{"formula": "clean m-HfO2(-111)", "case": "recoil ejection of Hf from the surface, kick 25° from the outward normal at a random open azimuth to the Hf atom, which has 6 Hf-O bonds to the surface and lies 0.91 Å below the highest atom, 1.31 nm² cell at 0 K", "xc": "r2SCAN molecular dynamics", "remark": "not checked against measurements", "estimated residual outward kinetic energy of HfO2 after escape, for a recoil energy of 32.56 eV [eV]": 3.35, "estimated residual outward kinetic energy of HfO2 after escape, for a recoil energy of 38.36 eV [eV]": 7.27}